Task: estimate the HSE06 result for the (010) surface of La6PtZn5 (Cmmm) (7.8 Å film).
Answer: electron work function 3.10 eV